LAK on r²SCAN geometries gives an O atom (neighbours Ga at 1.88 Å (which has 4 O), Zn at 1.88 Å (3 O), Zn at 2.02 Å (4 O); 3.17 Å from the defect) at an O vacancy (charge +1; the missing O was bonded to 3 In and 1 Zn; nearest metals In at 2.0 Å, Zn at 2.0 Å, In at 2.4 Å, In at 2.8 Å and Zn at 3.7 Å) in amorphous oxide with a metal composition of In:Ga:Zn = 1:1:2 (remark: a learned potential made the glass; this form is never the stable one in HSE06) an atomic s spin population ρs in the PAW sphere of 0.006 electrons and a p-projected spin density integrated over the atomic PAW sphere of 0.052 electrons.
r²SCAN with semicore states gives a Zn atom (bonded to 4 O at 1.95 to 2.03 Å) in a-InGaZnO₄ at a low density of 5.24 g/cm³ (melt-quench model no. 5, without defects) (remark: such values missed their lab check; a learned potential made the glass) a ⁶⁷Zn quadrupole coupling C_Q (eQV_zz/h) of -13.9 MHz.